{"formula": "SrAu4Sb", "sg": "F-43m, cubic", "xc": "LAK", "density of electronic states g(E) within roughly 0.4 eV on either side of the Fermi level [states/eV per atom]": 0.337}
{"formula": "Ba2GaBi5", "sg": "I4mm, tetragonal", "case": "neutral Ga-site vacancy (VGa), calculated in a cell of 32 atoms", "xc": "HSE12s", "density of electronic states g(E) within roughly 0.4 eV on either side of the Fermi level [states/eV per atom]": 0.467}
{"formula": "Ba8Pt2Pd3", "sg": "C2/m", "xc": "HSE", "density of electronic states g(E) within roughly 0.4 eV on either side of the Fermi level [states/eV per atom]": 0.449}
{"formula": "Al3N2As", "sg": "P63mc, hexagonal", "xc": "r2SCAN+SOC", "density of electronic states g(E) within roughly 0.4 eV on either side of the Fermi level [states/eV per atom]": 0.082}
{"formula": "Co2ZrSi2", "sg": "I4/mmm, tetragonal", "case": "substitutional Zn on the Zr site (ZnZr), 1-in-5 replacement", "xc": "HSE", "density of electronic states g(E) within roughly 0.4 eV on either side of the Fermi level [states/eV per atom]": 0.276}
{"formula": "MnCo", "sg": "Pmma", "xc": "BLYP", "density of electronic states g(E) within roughly 0.4 eV on either side of the Fermi level [states/eV per atom]": 1.161}
{"formula": "mitrofanovite Pt3Te4", "case": "substitutional vanadium on the Pt site (next to 3 Pt and 3 Te), 1-in-12 replacement", "xc": "GGA-PBEsol", "density of electronic states g(E) within roughly 0.4 eV on either side of the Fermi level [states/eV per atom]": 0.384}
{"formula": "VSiC2", "sg": "P3m1, trigonal", "case": "substitutional Ga on the Si site (Ga_Si) (site 2 of 3), 1-in-12 replacement", "xc": "r²SCAN", "density of electronic states g(E) within roughly 0.4 eV on either side of the Fermi level [states/eV per atom]": 0.362}
{"formula": "Ag2Mn2TiSe6", "sg": "P-31m, trigonal", "xc": "MS1", "density of electronic states g(E) within roughly 0.4 eV on either side of the Fermi level [states/eV per atom]": 0.373, "spin polarization near EF [%]": 91.41, "maximum local spin moment [Bohr magnetons]": 3.999}
{"formula": "CoPd2Ni", "sg": "P-6m2, hexagonal", "case": "substitutional Fe on the Ni site (FeNi), 1-in-9 replacement", "xc": "GGA-PBEsol", "density of electronic states g(E) within roughly 0.4 eV on either side of the Fermi level [states/eV per atom]": 1.212, "spin polarization near EF [%]": -68.65, "total spin moment ms of the cell [Bohr magnetons]": 32.61, "maximum local spin moment [Bohr magnetons]": 3.132}
{"formula": "Co4NiVS8", "sg": "R3m, rhombohedral", "case": "neutral antisite vanadium on the Co sublattice (4-fold site), calculated in a cell of 28 atoms", "xc": "r²SCAN", "density of electronic states g(E) within roughly 0.4 eV on either side of the Fermi level [states/eV per atom]": 0.310, "spin polarization near EF [%]": 37.16, "total spin moment ms of the cell [Bohr magnetons]": 5.837, "maximum local spin moment [Bohr magnetons]": 2.080}
{"formula": "W2Mo2P5As3", "sg": "Cm, monoclinic", "xc": "MVS", "density of electronic states g(E) within roughly 0.4 eV on either side of the Fermi level [states/eV per atom]": 0.191}
{"formula": "NaIn3", "sg": "Pm-3m, cubic", "xc": "HSE", "remark": "doubtful", "density of electronic states g(E) within roughly 0.4 eV on either side of the Fermi level [states/eV per atom]": 0.352}
{"formula": "Au12CuIn3", "sg": "Amm2, orthorhombic", "case": "neutral N in an interstitial position (N_i), calculated in a cell of 32 atoms", "xc": "GGA-PBEsol", "density of electronic states g(E) within roughly 0.4 eV on either side of the Fermi level [states/eV per atom]": 0.304}
{"formula": "Y4PtGa3", "sg": "Cm, monoclinic", "xc": "HSE", "density of electronic states g(E) within roughly 0.4 eV on either side of the Fermi level [states/eV per atom]": 0.550}
{"formula": "TiV2Cr", "sg": "P4/mmm, tetragonal", "case": "neutral antisite vanadium on the Cr sublattice, calculated in a cell of 32 atoms", "xc": "r²SCAN", "density of electronic states g(E) within roughly 0.4 eV on either side of the Fermi level [states/eV per atom]": 1.346}
{"formula": "Ba2CaBiO6", "sg": "R-3, rhombohedral", "case": "substitutional Na on the Ca site (NaCa), 1-in-4 replacement", "xc": "HSE", "density of electronic states g(E) within roughly 0.4 eV on either side of the Fermi level [states/eV per atom]": 0.735}
{"formula": "ZrNi2Si6", "sg": "Immm, orthorhombic", "xc": "r²SCAN", "density of electronic states g(E) within roughly 0.4 eV on either side of the Fermi level [states/eV per atom]": 0.380}
{"formula": "La3GaO", "sg": "P4/mmm, tetragonal", "xc": "r2SCAN+SOC", "density of electronic states g(E) within roughly 0.4 eV on either side of the Fermi level [states/eV per atom]": 0.850}
{"formula": "CaRu2As2", "sg": "I4/mmm, tetragonal", "xc": "r²SCAN", "density of electronic states g(E) within roughly 0.4 eV on either side of the Fermi level [states/eV per atom]": 0.316}
{"formula": "Ti9Zn3C2N", "sg": "P-3m1, trigonal", "xc": "HISS", "density of electronic states g(E) within roughly 0.4 eV on either side of the Fermi level [states/eV per atom]": 0.437}
{"formula": "LaRh2P2", "sg": "P4/nmm, tetragonal", "case": "neutral Rh-site vacancy (VRh) (5-fold site), calculated in a cell of 40 atoms", "xc": "GGA-PBEsol", "remark": "doubtful: it relaxed to a cell whose proportions differ from the given one's by over 8%", "density of electronic states g(E) within roughly 0.4 eV on either side of the Fermi level [states/eV per atom]": 0.541}
{"formula": "Ti7Al6", "sg": "R-3m", "case": "neutral Ti vacancy (14-fold site), 52-atom cell", "xc": "r2SCAN+D3(BJ)-ATM", "density of electronic states g(E) within roughly 0.4 eV on either side of the Fermi level [states/eV per atom]": 0.785}
{"formula": "TiCrIr6", "sg": "P4/mmm, tetragonal", "case": "neutral Ti-site vacancy (VTi), calculated in a cell of 32 atoms", "xc": "r2SCAN+rVV10", "density of electronic states g(E) within roughly 0.4 eV on either side of the Fermi level [states/eV per atom]": 0.832, "spin polarization near EF [%]": 19.68, "total spin moment ms of the cell [Bohr magnetons]": 3.247, "maximum local spin moment [Bohr magnetons]": 2.239}